Calculated properties

| Formula | Symmetry | System | Functional | Result |
|---|---|---|---|---|
| KNa2P | Pmmn | (010) surface, 9.6 Å film | vdW-DF3-opt2 | electron affinity 2.5 eV |
| monoclinic Cu₈TiPt₂ | Cm | - | EAM (force field) | B_0 132 GPa |
| (100)-oriented tetragonal MgSc₂Sn₂ surface | P4/mbm | d_slab = 7.4 Å | DFT-r2SCAN | average nearest-neighbor distance 2.930 angstrom; slab thickness d between the centres of the outermost atoms 6.023 angstrom; shortest interatomic distance 2.918 angstrom |
| tetragonal Hf₅TiNi₄Zn₂ | I4/mmm | - | DFT-PBEsol | N(E) within ~0.4 eV of E_F 1.029 states/eV per atom |